Within DFT (PBEsol), tetragonal KCuH₃ (I4/mmm) (cell parameters taken from KAuH₃) is found to have a bulk modulus B of 8 GPa.
Within DFT (PBEsol), tetragonal HgAl₂O₄ (P-42m) is found to have a bulk modulus B of 106 GPa.
Within MACE-MPA-0 (machine-learned potential), tetragonal V₈Ni (I4/mmm) is found to have a bulk modulus B of 193 GPa.
cubic spinel MgV₂O₄ was studied in DFT (PBEsol) (remark: not the ground state), where its bulk modulus B equals 175 GPa.